Crystal	Symmetry	System	Functional	Result
In6Ga2Te3Se5	Pm	-1% (001) biaxial strain	MACE-MPA-0+D3(BJ) (machine-learned potential)	energy relative to the unstrained structure 1.383 meV per atom; avg. in-plane stress (+ = tension) -0.745 GPa
Mg3Au	P63/mmc	-0.8% biaxial strain in the (0001) plane	EAM (force field)	energy relative to the unstrained structure 1.124 meV per atom; avg. in-plane stress (+ = tension) -1.013 GPa
cubic ceria	-	+1% (111) biaxial strain	DFT-PBEsol	energy relative to the unstrained structure 1.765 meV per atom; avg. in-plane stress (+ = tension) 2.406 GPa
In3P2As	Cm	-1% (001) biaxial strain	PET-OMat-S+D3(BJ) (machine-learned potential)	energy relative to the unstrained structure 1.863 meV per atom; avg. in-plane stress (+ = tension) -1.161 GPa
WMoS2Se2	P-6m2	ε_[1-100] = +1%, uniaxial	PET-OMat-S+D3(BJ) (machine-learned potential)	energy relative to the unstrained structure 1.079 meV per atom; uniaxial stress (tension positive) 1.841 GPa
cobalt nickel silicide (Co4NiSi10)	R-3m	-1.5% (10-10) biaxial strain	PET-OMat-S (machine-learned potential)	energy relative to the unstrained structure 5.233 meV per atom; avg. in-plane stress (+ = tension) -4.344 GPa
In3GaP2As2	Cm	+2% (001) biaxial strain	DFT-PBE	energy relative to the unstrained structure 6.065 meV per atom; avg. in-plane stress (+ = tension) 1.840 GPa
gallium aluminum nitride (Ga7AlN8)	P3m1	+2% (0001) biaxial strain	GFN1-xTB (tight binding)	energy relative to the unstrained structure 6.605 meV per atom; avg. in-plane stress (+ = tension) 3.928 GPa